Formula & Space group & Functional & Remark & Largest spin moment on one atom [μB] \\
\hline
ZnMnSiO5 & P-1 & WC & not the ground state & 2.734 \\